{"compound": "W(110) (clean surface)", "system": "reaction SiH3(NiPr2) → SiH3* + NiPr2* (SiH3(NiPr2) = (diisopropylamino)silane) at a full inhibitor layer of butanethiol (bound by BuSH → C4H9S* + ½ H2; 6.1 per nm²), less one molecule per cell,, 1.48 nm² cell, gas at 10 Pa", "method": "transition-state theory on r²SCAN+rVV10", "remark": "not checked against measurements; from a constrained structure, not a true saddle; the final products' energy is unknown; the reference layer relaxed to a lower form; with estimated vibrations", "log10 of the net rate per site in s⁻¹, ignoring competing reactions (150 °C)": -43.0, "log10 of the net rate per site in s⁻¹, ignoring competing reactions (250 °C)": -35.1, "log10 of the net rate per site in s⁻¹, ignoring competing reactions (350 °C)": -29.7}
{"compound": "amorphous HfO2 with 6.7 OH per nm²", "system": "reaction C6H6N* + H2O → aniline + OH* at a full inhibitor layer of aniline (bound by aniline + OH* → C6H6N* + H2O; 4.2 per nm²), 1.19 nm² cell, gas at 10 Pa", "method": "transition-state theory on ωB97M-V//r²SCAN+rVV10", "remark": "r2SCAN+rVV10 missed its lab check on layers' densities and losses; a higher saddle may lie on the way; one patch of a glass that a learned potential made; the loss may only thin the layer", "log10 of the net rate per site in s⁻¹, ignoring competing reactions (150 °C)": 2.7, "log10 of the net rate per site in s⁻¹, ignoring competing reactions (250 °C)": 2.4, "log10 of the net rate per site in s⁻¹, ignoring competing reactions (350 °C)": 2.1, "log10 of the net rate per site in s⁻¹, ignoring competing reactions (450 °C)": 2.0}
{"compound": "TiN(100) (clean surface)", "system": "reaction AlH3(NMe3) → AlH3* + NMe3* (AlH3(NMe3) = trihydrido(trimethylamine)aluminium) at a full inhibitor layer of butanethiol (bound by BuSH → C4H9S* + ½ H2; 5.6 per nm²), 1.78 nm² cell, gas at 10 Pa", "method": "transition-state theory on r²SCAN+rVV10", "remark": "not checked against measurements; from a constrained structure, not a true saddle; the final products' energy is unknown; the inhibitors move aside, over an unknown barrier; the reference layer relaxed to a lower form; with estimated vibrations", "log10 of the net rate per site in s⁻¹, ignoring competing reactions (150 °C)": -50.8, "log10 of the net rate per site in s⁻¹, ignoring competing reactions (250 °C)": -41.1, "log10 of the net rate per site in s⁻¹, ignoring competing reactions (350 °C)": -34.4}
{"compound": "Cu(111) (clean surface)", "system": "reaction Hf(NMe2)4 → Hf(NMe2)3* + NMe2* (Hf(NMe2)4 = tetrakis(dimethylamido)hafnium) at a full inhibitor layer of butyltrihydroxysilane (bound by Si(nBu)(OH)3 → SiC4H11O3* + ½ H2; 5.4 per nm²), less one molecule per cell,, 1.48 nm² cell, gas at 10 Pa", "method": "transition-state theory on optB88-vdW//r²SCAN+rVV10", "remark": "not checked against measurements; a surface atom is drawn up, over an unknown barrier; from a constrained structure, not a true saddle; the final products' energy is unknown; the inhibitors move aside, over an unknown barrier; the reference layer relaxed to a lower form; with estimated vibrations", "log10 of the net rate per site in s⁻¹, ignoring competing reactions (150 °C)": -40.4, "log10 of the net rate per site in s⁻¹, ignoring competing reactions (250 °C)": -33.7, "log10 of the net rate per site in s⁻¹, ignoring competing reactions (350 °C)": -29.2}
{"compound": "amorphous SiO₂ surface with an OH density of 4.1 nm⁻²", "system": "reaction O-H* + Ru(EtCp)2 → O-Ru(EtCp)* + EtCpH (Ru(EtCp)2 = bis(ethylcyclopentadienyl)ruthenium) at a full inhibitor layer of (tert-butyl)(dimethylamino)dimethylsilane (bound by SiMe2(tBu)(NMe2) + H* → SiC6H15* + C2H7N; 2.1 per nm²), less one molecule per cell,, 1.45 nm² cell, gas at 10 Pa", "method": "transition-state theory on optB88-vdW//r²SCAN+rVV10", "remark": "not checked against measurements; a higher saddle may lie on the way; an unconfirmed saddle; one patch of a glass that a learned potential made; the slab has a lower form; with estimated vibrations", "log10 of the net rate per site in s⁻¹, ignoring competing reactions (150 °C)": -17.9, "log10 of the net rate per site in s⁻¹, ignoring competing reactions (250 °C)": -14.9, "log10 of the net rate per site in s⁻¹, ignoring competing reactions (350 °C)": -13.0}